Computed values

Q: What does r2SCAN+rVV10 give for BeSr2As2 (Pmmn)?
A: The cell volume per atom is 25.2 Å3/atom.

Q: What does a learned potential, on slabs that it relaxed and DFT didn't give for Cu2LiPSe4 (I-4)?
A: The area-weighted surface energy of the Wulff shape (MLIP-relaxed slabs, no DFT relaxation) is 0.44 J m⁻², the Wulff area fraction of the main facet family from slabs relaxed with a machine-learning potential but not with DFT is 54 %, the flatness of the equilibrium crystal shape from slabs relaxed with a machine-learning potential rather than DFT is 1, the elongation of the Wulff construction from slabs optimized with a machine learning interatomic potential but not with DFT is 1.15 and the equilibrium morphology sphericity (slabs optimised by ML potential, not by DFT) is 0.94.

Task: estimate the B3LYP result for MgCu32Sr15O32 (C2).
Answer: calculated electronic band gap 3.43 eV

Task: estimate the r2SCAN meta-GGA result for CeNiRhAs2 (P4/nmm).
Answer: magnetic moment 0.05 μ_B/atom

Q: What does r2SCAN meta-GGA give for Ti2AgC (R-3m) (remark: the magnetic order is undecided)?
A: The largest local moment is 0.12 μ_B, the spontaneous magnetization is 0.12 T, the magnitude of the spin polarisation of the Fermi-level density of states is 25 % and the energy gain of the FM state over the most stable alternative spin configuration is 2.8 meV per magnetic atom.

Q: What does HSE06 hybrid DFT give for Ru3MgSi4 (P-1)?
A: The calculated electronic band gap is 0.51 eV.

Q: What does r2SCAN meta-GGA give for a (11-20)-oriented Hg2Rh4Mg5 surface (R-3m)?
A: The surface energy γ is 1.27 J m⁻².

Task: estimate the r2SCAN meta-GGA result for RuAlLa2O6 (P21/c) (remark: the magnetic order is undecided).
Answer: largest local moment 0.60 μ_B, spontaneous magnetization 0.10 T, magnitude of the spin polarisation of the Fermi-level density of states 100 % and energy gain of the FM state over the most stable alternative spin configuration 0.0 meV per magnetic atom